formula  space group  theory  r2SCAN-BTE κl ∥ a at 300 K [W/m-K]  κ_lat,b (300 K, BTE, r2SCAN) [W/m-K]  κL along c at 300 K (r2SCAN-BTE) [W/m-K]  phonon MFP at 50% of cumulative κL at 300 K from the Boltzmann transport equation with r2SCAN [nm]  average lattice thermal conductivity κL at 300 K without isotope scattering (Boltzmann transport equation, r2SCAN) [W/m-K]  r2SCAN four-phonon scattering fraction for heat-carrying modes at 300 K [%]
ZnBeTe2  P-4m2  r²SCAN  21.24  21.24  17.65  109.3  21.99  11.1